First-principles data

At the r2SCAN level, SiBCP (space group R3m) (temperature: 300) shows a r2SCAN BTE lattice thermal conductivity along c at 300 K of 286.10 W m⁻¹ K⁻¹.
According to r2SCAN, lead platinum sulfide (PbPtS) (space group P2_13) (temperature: 300) has a r2SCAN BTE lattice thermal conductivity along c at 300 K of 8.12 W m⁻¹ K⁻¹.
According to r2SCAN+rVV10, MgPo (space group F-43m) (temperature: 300) has a r2SCAN BTE lattice thermal conductivity along c at 300 K of 8.19 W m⁻¹ K⁻¹.
At the r2SCAN+rVV10 level, MoB2Te4 (space group P-6m2) (temperature: 300) shows a r2SCAN BTE lattice thermal conductivity along c at 300 K of 1.32 W m⁻¹ K⁻¹.
At the r2SCAN level, beryllium palladium selenide (BePdSe2) (space group P4_2/mmc) (temperature: 300) shows a r2SCAN BTE lattice thermal conductivity along c at 300 K of 17.52 W m⁻¹ K⁻¹.
At the r2SCAN level, NaAg2Be4Al3O10 (space group R-3m) (temperature: 300) shows a r2SCAN BTE lattice thermal conductivity along c at 300 K of 13.15 W m⁻¹ K⁻¹.
According to r2SCAN, Ag2B4O7 (space group Fdd2) (temperature: 300) has a r2SCAN BTE lattice thermal conductivity along c at 300 K of 0.65 W m⁻¹ K⁻¹.
According to r2SCAN, YPaO4 (space group I41/amd) (temperature: 300) has a r2SCAN BTE lattice thermal conductivity along c at 300 K of 9.63 W m⁻¹ K⁻¹.
At the r2SCAN level, calcium platinum oxide (CaPt3O6) (space group Cmmm) (temperature: 300) shows a r2SCAN BTE lattice thermal conductivity along c at 300 K of 50.31 W m⁻¹ K⁻¹.
At the r2SCAN+rVV10 level, barium hafnium telluride (BaHfTe3) (space group Pnma) (temperature: 300) shows a r2SCAN BTE lattice thermal conductivity along c at 300 K of 0.92 W m⁻¹ K⁻¹.
According to r2SCAN, intermetallic BaSr3Zn4Sn19 (space group R3m) (temperature: 300) has a r2SCAN BTE lattice thermal conductivity along c at 300 K of 0.30 W m⁻¹ K⁻¹.
According to r2SCAN+rVV10, Te3S (space group P3_121) (temperature: 300) has a r2SCAN BTE lattice thermal conductivity along c at 300 K of 1.63 W m⁻¹ K⁻¹.
According to r2SCAN+D4, WMoS4 (space group Pmma) (temperature: 300) has a r2SCAN BTE lattice thermal conductivity along c at 300 K of 73.10 W m⁻¹ K⁻¹.
According to r2SCAN, CuPt-ordered GaAlAs2 (space group R3m) (temperature: 300) has a r2SCAN BTE lattice thermal conductivity along c at 300 K of 38.16 W m⁻¹ K⁻¹. Measurements on Al0.5Ga0.5As (alloy, F-43m) find a thermal conductivity of 11 W/(m K) (alloy).
At the r2SCAN level, zinc-blende BeTe (temperature: 300) shows a r2SCAN BTE lattice thermal conductivity along c at 300 K of 77.73 W m⁻¹ K⁻¹ and an increase in κ_L from natural abundance to isotopically pure at 300 K in r2SCAN of 98.0 %.
At the r2SCAN+rVV10 level, ZnGa2ON2 (space group P3m1) (temperature: 300) shows a r2SCAN BTE lattice thermal conductivity along c at 300 K of 33.63 W m⁻¹ K⁻¹.
At the r2SCAN+rVV10 level, Cd8SbAsP2I4 (space group P1) (temperature: 300) shows a r2SCAN BTE lattice thermal conductivity along c at 300 K of 0.44 W m⁻¹ K⁻¹.
According to r2SCAN, strontium bismuth nitride (Sr3BiN) (space group Pm-3m) (temperature: 300) has a r2SCAN BTE lattice thermal conductivity along c at 300 K of 2.91 W m⁻¹ K⁻¹.
At the r2SCAN level, scandium aluminum oxide (ScAlO3) (space group R3m) (temperature: 300) shows a r2SCAN BTE lattice thermal conductivity along c at 300 K of 18.57 W m⁻¹ K⁻¹.
At the r2SCAN level, YGe2Si6O (space group R-3m) (temperature: 300) shows a r2SCAN BTE lattice thermal conductivity along c at 300 K of 8.68 W m⁻¹ K⁻¹.
At the r2SCAN level, chromium molybdenum nitride (CrMoN4) (space group Pmmn) (temperature: 300) shows a r2SCAN BTE lattice thermal conductivity along c at 300 K of 82.94 W m⁻¹ K⁻¹ and an increase in κ_L from natural abundance to isotopically pure at 300 K in r2SCAN of 19.7 %.
At the r2SCAN level, RbPO3 (space group P-42_1c) (temperature: 300) shows a r2SCAN BTE lattice thermal conductivity along c at 300 K of 0.48 W m⁻¹ K⁻¹.
According to r2SCAN, magnesium zinc nitride (Mg2ZnN2) (space group R-3m) (temperature: 300, grain: 20) has a r2SCAN BTE lattice thermal conductivity along c at 300 K of 45.45 W m⁻¹ K⁻¹.
At the r2SCAN level, PbTeO3 (space group P4_1) (temperature: 300) shows a r2SCAN BTE lattice thermal conductivity along c at 300 K of 0.75 W m⁻¹ K⁻¹.